formula	symmetry	theory	density of states at the Fermi level [per eV per atom]
tetragonal CrV$_8$	I4/mmm	DFT (r2SCAN)	1.27
monoclinic Au$_4$CaGe$_2$	C2/m	DFT (r2SCAN)	0.19
orthorhombic InCdLi$_6$	Amm2	DFT (r2SCAN)	0.30
tetragonal GaCa	I4/mmm	DFT (r2SCAN)	0.49
cubic Au$_4$SrSb	F-43m	DFT (r2SCAN)	0.36
tetragonal NiFe$_2$Si	I4/mmm	DFT (r2SCAN)	0.34
tetragonal CeLaSi	I4/mmm	DFT (r2SCAN)	1.12
monoclinic AuY$_6$Se$_3$S$_2$	C2/m	DFT (r2SCAN)	0.35
monoclinic Cu$_2$LiK$_2$Cl$_6$	C2/m	r2SCAN+U+rVV10	0.37
hexagonal Pd$_5$Ir	P-6m2	DFT (r2SCAN)	1.26
Ag3Al	I4/mmm	DFT (r2SCAN)	0.30
cubic Mg$_{23}$La$_6$As	Fm-3m	DFT (r2SCAN)	0.68